PdMg₂O₄ in Cmmm, S_O defect (4-fold site), x_S = 3.12% by DD-RSH-CAM => calculated widest gap near the Fermi level 4.152 eV, calculated gap between filled and empty levels 4.152 eV